Simulation summary

With r²SCAN, we obtain for Lu substituting for Hf complexed with a Li interstitial defect in m-HfO$_{2}$ (in the q = 0 charge state) a Bader charge of O (mean over 2 atoms 1.6 Å from the defect's centre) of -1.36 e, a Bader charge of O (one atom 2.4 Å from the defect's centre) of -1.37 e, a Bader charge of O (one atom 2.6 Å from the defect's centre) of -1.37 e, a Bader charge of O (one atom 2.7 Å from the defect's centre) of -1.31 e, a Bader charge of O (mean over 2 atoms 2.8 Å from the defect's centre) of -1.34 e and a Bader charge of O (one atom 3.2 Å from the defect's centre) of -1.37 e.

With r²SCAN on r²SCAN+rVV10 geometries, we obtain for an O atom (in Cl3HMoO2; bonded to H, O and Mo; donating an H bond to O) of the adsorbed product of the step O-MoCl4* + H2O2 → O-MoCl3(OOH)* + HCl (earlier: MoCl5 binds at O-H and loses Cl as HCl) on (101) surface of α-cristobalite SiO$_{2}$ with a single-silanol density of 4.9 nm⁻² (adsorbate coverage of 0.61 per nm²) (remark: the product may have lower forms; less sure, as electrons probably drifted into a level that the hole pulls down) a Bader charge of O (with the core hole, counting its charge) of -0.44 e and an adsorbate's gain of Bader electrons with the core hole (which overstates the charge transfer) of 0.20.

With r²SCAN on r²SCAN+rVV10 geometries, we obtain for a surface O atom (bonded to 3 Zr, and to Zr of the adsorbate; 0.9 Å below the adsorbate-free surface's top heavy atom) beside the adsorbed product of the step O-H* + O-Zr(C5H5)(NMe2)2* → (O)2Zr(C5H5)(NMe2)* + HNMe2 (earlier: ZrCp(NMe2)3 binds at O-H and loses NMe2 as HNMe2) on ZrO$_{2}$($\bar{1}$11) (monoclinic, hydroxylated, bridging OH at 4.5 nm⁻²) (adsorbate coverage of 0.75 per nm²) (remark: the product may have lower forms) a Bader charge of O (ground state) of -1.36 e and a Bader charge of O (with the core hole, counting its charge) of -0.84 e.

With r²SCAN on r²SCAN+rVV10 geometries, we obtain for an O atom (bonded to C; O-C 1.13 Å) of intact adsorbed Mo(CO)6 on clean β-Ga$_{2}$O$_{3}$(010) surface (adsorbate coverage of 0.73 per nm²) (remark: the surface is metastable, as it has a lower form) a Bader charge of O (ground state) of -1.10 e.

Calculations on a surface O atom (bonded to 3 Al, and to Hf of the adsorbate; 2.4 Å below the adsorbate-free surface's top heavy atom) beside the adsorbed product of the step O-H* + Hf(NEtMe)4 → O-Hf(NEtMe)3* + HNEtMe on α-Al$_{2}$O$_{3}$(0001) chlorinated to 5.1 terminal Cl and 5.1 bridging OH per nm² (adsorbate coverage of 0.73 per nm²) with r²SCAN on r²SCAN+rVV10 geometries (remark: the product may have lower forms) yield a Bader charge of O (ground state) of -1.63 e and a Bader charge of O (with the core hole, counting its charge) of -0.94 e.

With r²SCAN on r²SCAN+rVV10 geometries, we obtain for a surface O atom (bonded to H and 3 Y; 0.5 Å below the adsorbate-free surface's top heavy atom) beside reacted EtSH (split into C2H5S (on Y) and H (on O)) on fluorinated bixbyite Y$_{2}$O$_{3}$(111) with a bridging fluorine density of 3.1 × 10¹⁴ cm⁻² (adsorbate coverage of 0.52 per nm²) (remark: other products may be lower) a Bader charge of O (ground state) of -1.42 e and a Bader charge of O (with the core hole, counting its charge) of -0.86 e.